Computed values

[DFT (PBEsol)] polar orthorhombic (Pca21) ZrO2 with Ti on 12.5% of the cation sites, clamped to the polar phase's (111) plane at -2% biaxial strain, in its own lowest orientation, one quasi-random Zr28Ti4O64 cell (remark: not checked against measurements): calculated band gap (counting any defect levels) = 3.03 eV
[HSE06 on r²SCAN+rVV10 geometries] polar orthorhombic (Pca21) HfO2 with Ba on 6.25% of the cation sites and compensating vacancies on 3.12% of the O sites, clamped to the polar phase's (111) plane at 0% biaxial strain, in its own lowest orientation, one quasi-random Hf30Ba2O62 cell (remark: not checked against measurements): calculated band gap (counting any defect levels) = 5.44 eV